HSE06 on r2SCAN geometries predicts that an O atom (bonded to 1 In, 1 Ga and 2 Zn; 3.01 Å from the defect) at interstitial H (charge -1; as H on metal; nearest metals In at 1.9 Å, In at 2.1 Å, Ga at 3.1 Å, Ga at 3.1 Å and Zn at 3.4 Å) in amorphous InGaZnO4 of low density (5.24 g/cm³) (remark: such values missed their lab check; a learned potential made the glass; usually not the lowest form at this charge) has an oxygen-17 quadrupolar coupling C_Q of 2.15 MHz.